First-principles data

Q: What does r2SCAN give for the (100) surface of Ca5Au2 (space group C2/c) (ending in Ca over Au)?
A: The vertical relaxation of surface calcium (negative towards the centre of the slab) is -0.15 Å.

Q: What does r²SCAN+rVV10 give for a (010) slab of orthorhombic Cu$_2$HgSiTe$_2$Se$_2$ (space group Fmm2) (terminated by a half-occupied layer of Cu, with Te beneath)?
A: The average surface stress (f$_{xx}$ + f$_{yy}$)/2 (positive in tension) is 0.2 N/m.

Q: What does r²SCAN with HSE06 band edges give for the Li$_\text{Mg}$ defect in MgSiO$_3$ perovskite (remark: further charges may be stable)?
A: The unpaired electron count at charge 0 is 1 and the unpaired electron count at charge -1 is 0.00.

Task: estimate the r2SCAN result for a (01$\bar{1}$2) slab of rhombohedral Hf$_3$NbAl$_8$ (space group R3m) (terminated by 2 Hf, with 2 Al beneath and, on the other side, terminated by 6 Al, with HfNb beneath).
Answer: average surface energy of the two slab faces 1.57 J/m² and half the trace of the mean surface stress tensor (tensile positive) 2.5 N/m

Q: What does r2SCAN give for dilute-limit Al incorporation in alpha-MoSi$_2$ (space group I4/mmm) (remark: it replaces Si; with a chemical potential of -0.55 eV for the replaced atom)?
A: The ΔH$_{sol}$ (elemental solute reference) is -0.52 eV.

Task: estimate the HSE06 result for a (11$\bar{2}$0) slab of rhombohedral KIrF$_6$ (space group R$\bar{3}$) (F-terminated, with F, F and KIr beneath, from the bulk band edges).
Answer: IP 8.76 eV

Task: estimate the HSE06 result for the H$_\text{i}$ defect in monoclinic LaCO (space group C2/m).
Answer: (+/−) transition level above the valence band 3.02 eV and (+/−) transition level below the conduction band 1.40 eV

Task: estimate the r²SCAN+rVV10 with HSE06 band edges result for Al vacancy in CuAlSnSe4 (space group I-4) (remark: further charges may be stable).
Answer: unpaired electron count at charge -2 1 and unpaired electron count at charge -3 0.00

Q: What does r2SCAN give for a (001) slab of tetragonal La$_{14}$MgIn (space group P4/mmm) (terminated by 4 La, with La$_2$MgIn beneath and, on the other side, terminated by 4 La, with 4 La and La$_2$MgIn beneath)?
A: The average surface energy of the two slab faces is 0.77 J/m² and the half the trace of the mean surface stress tensor (tensile positive) is 0.7 N/m.

Task: estimate the r²SCAN with HSE06 band edges result for the N$_\text{i}$ defect in monoclinic LiBa$_2$ReN$_4$ (space group P2$_1$/m) (optimal growth conditions for forming the defect).
Answer: E$_f$(q = +1, E$_F$ = E$_{VBM}$) 1.29 eV, E$_f$(q = 0, E$_F$ = E$_{VBM}$) 2.57 eV and E$_f$(q = -1, E$_F$ = E$_{VBM}$) 4.74 eV

Q: What does HSE06 give for the N$_\text{O}$ defect in monoclinic LaY$_7$O$_{12}$ (space group C2/c) (8f lattice site located at 0.11, 0.13, 0.76)?
A: The (3+/2+) triple donor level above the valence band is 1.21 eV, the (3+/2+) triple donor level below the conduction band is 4.36 eV, the (0/−) acceptor level above the valence band is 2.42 eV and the (0/−) acceptor level below the conduction band is 3.15 eV.

Q: What does r2SCAN give for cubic Cu$_2$MgMn$_3$O$_8$ (space group P4$_3$32)?
A: The total magnetic moment per atom is 0.64 μ_B/atom.
When CuMg0.5Mn1.5O4 (alloy, spinel, Fd-3m) is measured, the saturation moment per atom is 0.489 μB (4.2 K, treated at 900 C in O2, cooled very slowly).

Task: estimate the r²SCAN with HSE06 band edges result for the v$_\text{H}$ defect in orthorhombic NH$_4$CsF$_2$ (space group Pnma) (8d: 0.17, 0.55, 0.44).
Answer: (+/0) donor level above the valence band 2.94 eV, (+/0) donor level below the conduction band 4.78 eV, (0/−) acceptor level above the valence band 3.25 eV and (0/−) acceptor level below the conduction band 4.47 eV

Q: What does HSE06 give for S on O's site next to S on O's site in alpha-quartz SiO2 (space group P3221) (remark: S_O(+2) may not be converged; the host may rearrange around S_O(+2))?
A: The E$_{bind}$ (E$_F$ at the VBM, isolated defects minus complex) is 0.70 eV.

Q: What does HSE06 give for Al$_\text{Hf}$–Ga$_\text{Hf}$ in monoclinic HfZrO$_4$ (space group Pc) (compositionally ordered alloy)?
A: The E$_{bind}$ (Al$_\text{Hf}^{-}$ + Ga$_\text{Hf}^{-}$ → (Al$_\text{Hf}$–Ga$_\text{Hf}$)$^{2-}$, isolated defects minus complex) is 0.14 eV.

Task: estimate the HSE06 result for the v$_\text{Sn}$ defect in cubic Lu$_2$Sn$_2$O$_7$ (space group Fd$\bar{3}$m).
Answer: (4+/3+) transition level above the valence band 0.21 eV, (4+/3+) transition level below the conduction band 4.21 eV, (0/−) acceptor level above the valence band 2.09 eV and (0/−) acceptor level below the conduction band 2.32 eV